Calculated properties

formula  space group  method  remark  ΔE_f [eV atom⁻¹]
CaGeTe2  No. 123  PET-OMAD-S (machine-learned potential)  -  -0.82
Nb6GaBi  No. 200  N12  -  -0.13
ZrTi5Ga2O2  Amm2  LAK  doubtful: it includes the strain energy of another functional's geometry  -1.38
InGa2AlP4  No. 111  r²SCAN  -  -0.52
Cs2AgCuTe2  No. 187  mBEEF  -  -0.74
CaRuC  No. 129  r²SCAN  -  0.01
AgAlOSe  No. 129  MACE-MPA-0 (machine-learned potential)  doubtful: it includes the strain energy of another functional's geometry  -1.04
AlGaO3  No. 161  r²SCAN  -  -2.73
YZnPb2  No. 129  PET-OMAD-S (machine-learned potential)  -  -0.33
Ir2Ta  Pnma  HSE  -  -0.79
TaNbTe8  P422  r²SCAN  -  -0.32
MgHgPt3Si  No. 160  r2SCAN+D3(BJ)  -  -0.59
MgAl2HfO6  No. 146  SCAN+rVV10  doubtful: it includes the strain energy of another functional's geometry  -3.48
MgZnC  No. 215  GGA-PBEsol  -  0.43
Lu2Pt2O7  No. 227  GGA-PBEsol  -  -2.11
Ta2PtSi2  Immm  OFR2  -  -0.59
Pb5MgSe3Te3  No. 156  HSE  -  -0.62
Pb2BiTaO6  No. 25  r²SCAN  -  -1.86
MoCr2C  No. 63  SCAN  doubtful: it includes the strain energy of another functional's geometry  -0.03
Nb2VC  No. 194  r2SCAN-L  -  -0.26
Zn3CdHg2S6  No. 1  optB86b-vdW  doubtful: it includes the strain energy of another functional's geometry  -0.62
Mg5Sc3  No. 139  MACE-MPA-0 (machine-learned potential)  -  -0.03
HfPd4Sn3  No. 166  WC  -  -0.54
AuAgPd6In4  No. 156  MS2  -  -0.43